Computed values

| Compound | Space group | Case | Functional | Result |
|---|---|---|---|---|
| CrGeTa(10-10) slab | P-62m | 5.8 Å thick layer | HSE06 | electron work function 4.33 eV |
| RbK3Sn2I12 | P1 | - | r2SCAN | E_form -1.16 eV atom⁻¹ |
| ClCuI | P-1 | - | PET-MAD-S 1.6 (machine-learned potential) | V/N 26.7 Å^3/atom |
| Br2Cl3Cs2OW | Fmm2 | - | r2SCAN | V/N 31.4 Å^3/atom |